Computed values

band alignment (HSE06, as a correction to r2SCAN+rVV10) gives a Zr₂Br₆Cl(001) slab (C2/m, no. 12) (against: TiO2) an electron barrier height Φe from rutile-phase TiO₂ at the lowest-energy face calculated with HSE06 of 0.65 eV, a VBO relative to rutile TiO₂ (HSE06, positive for a VBM below that of the rutile) of -2.84 eV and a HSE06 barrier height min(Φe, Φh) from TiO₂ (rutile) of -2.84 eV.
band alignment (HSE06, as a correction to r2SCAN+rVV10) gives a Hf₂Br₆Cl(001) slab (P1̄, no. 2) (against: TiO2) an electron barrier height Φe from rutile-phase TiO₂ at the lowest-energy face calculated with HSE06 of 0.98 eV, a VBO relative to rutile TiO₂ (HSE06, positive for a VBM below that of the rutile) of -3.25 eV and a HSE06 barrier height min(Φe, Φh) from TiO₂ (rutile) of -3.25 eV.